Pd2Pt4Bi (space group C2/m) was studied in DFT (r2SCAN), where its NN Pt–Pt separation equals 2.70 Å and its Pd–Bi nearest-neighbor distance equals 2.79 Å.
Sr3Pb3SnS8 (space group R-3m) was studied in r2SCAN+rVV10, where its average Bader charge of Sr equals 1.53 e, its average Bader charge of Pb equals 1.08 e, its average Bader charge of Sn equals 1.70 e and its average Bader charge of S equals -1.19 e.
Ca2ZnP (space group Amm2) was studied in DFT (r2SCAN), where its real part ε_1 of the complex permittivity for 633 nm light equals 13 and its imaginary part of the dielectric function at 633 nm equals 8.7.
RhAu2Zn8 (space group C2/m) was studied in DFT (r2SCAN), where its second-order elastic constant C11 equals 100 GPa, its second-order elastic constant C12 equals 79.0 GPa, its second-order elastic constant C13 equals 109 GPa, its second-order elastic constant C22 equals 173 GPa, its second-order elastic constant C23 equals 71.4 GPa and its second-order elastic constant C33 equals 147 GPa.
Within DFT (r2SCAN), Rb2Pd(IO3)6 (space group R-3) is found to have an E_form of -0.57 eV per atom.
Sc2MgNb (space group P4/mmm) was studied in DFT (r2SCAN), where its zz component of the Sc electric-field-gradient tensor in its principal axis system equals -1.80 ×10²¹ V/m², its η of the EFG at Sc equals 0.00, its magnitude of e²qQ/h at the Sc site equals 9.56 MHz, its highest nuclear quadrupole resonance frequency of scandium equals 2.05 MHz, its zz component of the Mg electric-field-gradient tensor in its principal axis system equals -1.39 ×10²¹ V/m² and its η of the EFG at Mg equals 0.00.
CaPdAgGe2 (space group I-4m2) was studied in DFT (r2SCAN), where its palladium 4d occupation number per atom equals 9.4, its Pd 4d-band center vs. E_F (occupied states) equals -3.21 eV, its silver 4d occupation number per atom equals 9.7, its Ag 4d-band center vs. E_F (occupied states) equals -5.47 eV, its germanium 4s occupation number per atom equals 1.5 and its Ge 4s-band center vs. E_F (occupied states) equals -8.90 eV.
Y2Co3 (space group Immm) was studied in DFT (r2SCAN) (remark: metallic, and in good metals electrons carry most of the heat), where its K/G equals 2.56, its longitudinal speed of sound equals 4.67 km/s, its transverse speed of sound equals 2.37 km/s, its Debye sound velocity v_D equals 2.65 km/s, its T_Debye equals 302 K and its minimal lattice thermal conductivity (k_min) equals 0.76 W/(m K).